With PBEsol+D3, we obtain for AlNa<sub>2</sub>BO<sub>4</sub> (I-4) an E<sub>f</sub> of -2.65 eV/atom.
Calculations on intermetallic FeCo<sub>3</sub>Pt (P2<sub>1</sub>/m) with PBEsol yield a min. Co–1NN distance of 2.408 Å and a longest Co bond length in the first coordination shell of 2.751 Å.
With PBEsol, we obtain for intermetallic Ca<sub>2</sub>Pd<sub>3</sub>AgGa<sub>4</sub> (P-4m2) (+1% biaxial strain in the (001) plane, other dimensions held) a N(E) within ~0.2 eV of E<sub>F</sub> of 0.509 states/eV per atom and a ⟨σ<sub>∥</sub>⟩ (tension positive) of 1.628 GPa.
With PBEsol, we obtain for Rh3Au (Pm-3m) a softest optical mode frequency at q = 0 (negative if unstable) of 140.7 cm⁻¹.